First-principles data

SiO2(101) (α-cristobalite, 4.9 single silanols/nm²), band of the Mo-N stretch of N bonded to C and Mo (mixed with the rock of CH3 bonded to C; C-N stretch of N bonded to C and Mo; one mode per cell) at the reacting site after the step O-H* + Mo(NtBu)2(NMe2)2 → O-Mo(NtBu)2(NMe2)* + HNMe2, slab model with a cell area of 1.6 nm² by r2SCAN+rVV10 (remark: not checked against measurements; the product may have lower forms) -> IIR per cell (E ⊥ surface) 4.7 km/mol